[rMS-RPBEl] tetragonal Mn2Mo2Fe (P4/m, #83), periodic 1/1 multilayer (remark: doubtful: it includes the strain energy of another functional's geometry): ΔH_f = 0.15 eV/atom
[DFT-r2SCAN] MoP (Pnma): ΔH_f = -0.61 eV/atom
[r2SCAN+rVV10] trigonal CrMoP2 (P-3m1, #164), periodic 1/1 multilayer (remark: doubtful: it includes the strain energy of another functional's geometry): ΔH_f = -0.53 eV/atom
[DFT-HSE06] triclinic ordered Rb0.5K0.5HSO3 (P1, #1), periodic 1/1 multilayer: ΔH_f = -1.49 eV/atom
[AM05] tetragonal PdNiSi (P4/nmm, #129) (remark: doubtful: it includes the strain energy of another functional's geometry): ΔH_f = -0.75 eV/atom
[DFT-r2SCAN] tetragonal MoRh (P4/mmm, #123): ΔH_f = -0.19 eV/atom
[SOGGA] monoclinic Cs2AuCuTeSe (Cm, #8), periodic 1/1 multilayer (remark: doubtful: it includes the strain energy of another functional's geometry): ΔH_f = -0.59 eV/atom
[DFT-PBEsol] tetragonal Ti2CoAl2 (I4mm, #107): ΔH_f = -0.45 eV/atom
[PET-MAD-S 1.6 (machine-learned potential)] tetragonal NbMoWAl (P4/mmm, #123), periodic 1/1 multilayer: ΔH_f = -0.02 eV/atom
[DFT-HSE06] Mn4Fe2Pb3Ge3 (Pmmm), 1 + 1 superlattice (remark: doubtful: it includes the strain energy of another functional's geometry): ΔH_f = 0.33 eV/atom
[SevenNet-l3i5 (machine-learned potential)] rhombohedral ordered Mg0.5Cd0.5Sc2O (R-3m, #166), periodic 2/2 multilayer (remark: doubtful: it relaxed to a cell whose proportions differ from the given one's by over 8%): ΔH_f = -1.39 eV/atom
[PET-OMAD-S (machine-learned potential)] CuAgAs2S2 (Pmc21), 1 + 1 superlattice: ΔH_f = -0.11 eV/atom
[DFT-r2SCAN] orthorhombic TaNbFe (Fmmm, #69): ΔH_f = 0.08 eV/atom
[PBEsol+D3(BJ)] monoclinic ordered Cu2GeTe0.5S0.5Se2 (Cm, #8), periodic 1/1 multilayer (remark: doubtful: it includes the strain energy of another functional's geometry): ΔH_f = -0.14 eV/atom
[DFT-r2SCAN] HfZrTeSe (Pm), 2 + 2 superlattice: ΔH_f = -1.07 eV/atom
[PET-OMat-S (machine-learned potential)] tetragonal SrNiSnGe2 (I4mm, #107): ΔH_f = -0.42 eV/atom
[DFT-PBEsol] tetragonal CaAu3Ga (I4mm, #107): ΔH_f = -0.51 eV/atom
[DFT-PBEsol] tetragonal CrFeNi8 (P4/m, #83), periodic 1/1 multilayer (remark: doubtful): ΔH_f = -0.02 eV/atom
[r2SCAN+SOC] NbIn (R-3m) (remark: doubtful: it includes the strain energy of another functional's geometry): ΔH_f = 0.20 eV/atom
[DFT-r2SCAN] tetragonal ScAuCd (P4/mmm, #123): ΔH_f = -0.54 eV/atom
[SevenNet-l3i5 (machine-learned potential)] NaSmTe2 (R-3m): ΔH_f = -1.35 eV/atom
[DFT (LDA)] BaSrNi2Zn2Si4 (C222) (remark: doubtful: it includes the strain energy of another functional's geometry): ΔH_f = -0.42 eV/atom
[DFT-PBEsol] Fe2ZnSi (P4/mmm): ΔH_f = -0.27 eV/atom
[DFT (LDA)] tetragonal MnCoN2 (P-4m2, #115), periodic 2/2 multilayer (remark: doubtful: it includes the strain energy of another functional's geometry): ΔH_f = -0.66 eV/atom
[DFT-PBEsol] hexagonal BaAuSi (P-6m2, #187): ΔH_f = -0.62 eV/atom
[DFT-HSE06] tetragonal Ba2CuZn4Ge3 (P-4m2, #115): ΔH_f = -0.35 eV/atom
[DFT-PBEsol] tetragonal ordered ScAgCuIn0.5Ga0.5 (P-4m2, #115), periodic 3/3 multilayer: ΔH_f = -0.33 eV/atom
[PET-OMat-S (machine-learned potential)] monoclinic Ta4ReWMnCr (Pm, #6), periodic 2/2 multilayer: ΔH_f = -0.20 eV/atom
[HSE06+D3(BJ)] 3R-TaS2 (R3m): ΔH_f = -1.28 eV/atom [experiment: TaS2 (phase not stated): formation enthalpy = -84.6 kcal/mol, or -1.22 eV/atom (298 K)]
[DFT-PBEsol] NaLiB2C2 (P-3m1), 3 + 3 superlattice: ΔH_f = -0.21 eV/atom
[PET-MAD-S 1.6 (machine-learned potential)] triclinic ordered CuIn0.5Al0.5SSe (P1, #1): ΔH_f = -0.73 eV/atom
[DFT-PBEsol] Na2SrCaSb2 (P-4m2), 3 + 3 superlattice: ΔH_f = -0.76 eV/atom